DFT results

[DFT-r2SCAN] low-density amorphous InGaZnO4 (5.53 g/cm³), O atom (bonded to 2 In and 1 Ga; 2.97 Å from the defect) at interstitial H (charge -1; as a hydroxyl; nearest metals Zn at 2.6 Å, In at 2.8 Å, Ga at 2.9 Å, Ga at 2.9 Å and In at 3.1 Å) (remark: such values missed their lab check; a learned potential made the glass; it may ionize in a larger cell; metals trap two of the electrons, and in HSE06 such forms are almost never as stable as charge +1): ¹⁷O quadrupolar coupling constant C_Q = 4.77 MHz, EFG tensor asymmetry = 0.47
[LAK on r²SCAN geometries] a-GaZnO (Ga:Zn = 5:1), O atom (bonded to 3 Ga; to 4 Ga without the defect; 2.73 Å from the defect) at an O vacancy (charge +2; the missing O was bonded to 3 Ga and 1 Zn; nearest metals Ga at 2.1 Å, Ga at 2.3 Å, Ga at 2.8 Å, Zn at 2.9 Å and Ga at 3.1 Å) (remark: such values missed their lab check; a learned potential made the glass; includes a lasting rearrangement of the glass): ¹⁷O quadrupolar coupling constant C_Q = 2.30 MHz